[r2SCAN on r2SCAN+rVV10 geometries] clean (0001) surface of ruthenium, surface Ru atom (bonded to 9 Ru, and to 2 C of the adsorbate; level with the adsorbate-free surface's top heavy atom) beside intact adsorbed benzotriazole, coverage 0.99 per nm²: ground-state QTAIM charge of Ru = 0.08 e, atoms-in-molecules (AIM) charge on Ru with the core vacancy present and its charge counted = -0.22 e